Simulation summary

[DFT (r2SCAN)] YCmV2O8 [I-4m2, tetragonal]: ΔHf = -3.23 eV atom⁻¹
[DFT (r2SCAN)] Sr3Ta4O12F2 [R-3m, rhombohedral]: hole effective mass in the ab plane = 2.0 mₑ